First-principles data

Q: What does r²SCAN on r²SCAN+rVV10 geometries give for a C atom (in C6H15HfO3; bonded to H, O and 2 C; one of 2 alike) of the adsorbed product of the step O-Hf(OiPr)3* + H2O → O-Hf(OH)(OiPr)2* + iPrOH (earlier: Hf(OiPr)4 monomer binds at O-H and loses OiPr as iPrOH) on α-cristobalite SiO$_{2}$(101) surface with 4.9 single silanol groups per nm² (coverage = 0.61/nm2) (remark: the product may have lower forms)?
A: The C Bader charge (ground state) is 0.54 e, the net Bader charge of the core-ionized carbon atom, core-hole charge included is -0.53 e, the increase in the adsorbate's Bader electron population with the core hole (an overestimate of the charge transfer) is 0.09 and the range of initial-state C 1s core-level shifts among like atoms (max − min) is 0.13 eV.

Task: estimate the optB88-vdW//rev-vdW-DF2 result for the reaction CHNH2* → CHNH* + H* on Mo(111) (remark: the same calculation in rev-vdW-DF2 missed its lab check).
Answer: activation barrier relative to the adsorbed reactant 0.79 eV